Computed values

| crystal | space group | case | functional | remark | E_f [eV] |
|---|---|---|---|---|---|
| MgLa2Au3Ga4 | P-4m2, No. 115 | neutral Mg self-interstitial (Mg_{i}), 30-atom simulation cell, with respect to the elemental phases | AM05 | doubtful: it includes the strain energy of another functional's geometry | 1.9 |